## monoclinic HfO2(-111) hydroxylated to 2.3 bridged and 2.3 terminal OH groups/nm², surface Hf atom (bonded to 6 O, and to O of the adsorbate; 1.6 Å below the adsorbate-free surface's top heavy atom) beside the adsorbed product of the step Ru(chd)(CO)3 → Ru(chd)(CO)2* + CO (chd = 1,3-cyclohexadiene), surface concentration Γ = 0.76 nm⁻²
PBEsol ΔSCF on r2SCAN+rVV10 geometries results
remark: its lab check passed, but had no case like this; the product may have lower forms; less sure for a transition metal in a compound
core-level Hf 4f7/2 binding-energy shift (relative to the substrate's own line): 0.28 eV

## α-cristobalite SiO2(101) slab with single (Q3) silanols at a coverage of 4.9 nm⁻², Hf atom (in CH4Cl2HfN; bonded to N and 2 Cl, and to 2 O of the surface) of the adsorbed product of the step O-HfCl3* + MeNH2 → O-HfCl2(NHMe)* + HCl (earlier: HfCl4 binds at O-H and loses Cl as HCl), surface concentration Γ = 0.61 nm⁻²
HSE06 ΔSCF on r2SCAN+rVV10 geometries results
remark: not checked against measurements; the product may have lower forms; less sure for a transition metal in a compound
core-level Hf 4f7/2 binding-energy shift (relative to Hf bonded to 4 Cl in gaseous HfCl4): -1.41 eV